Computed values

With r2SCAN+D4, we obtain for a sheet of Sb2S2Te (R-3m) (1 layer) a calculated smallest direct gap of 1.372 eV.
With r²SCAN, we obtain for the (110) surface of NbVMo3 (Cmcm) (8.5 Å film) a mean distance to the nearest neighbour of 2.557 Å, a distance between the film's outermost nuclei of 7.651 Å and a shortest distance between two atoms of 2.446 Å.
Calculations on the (110) surface of AgAuMn (I4mm) (11.8 Å thick layer) with r²SCAN yield a surface energy of 1.1 J/m².
With HSE12+SOC, we obtain for a 2D sheet of SbSeCl (R3̄m) (2L) a mean electron effective mass of 0.22 electron masses.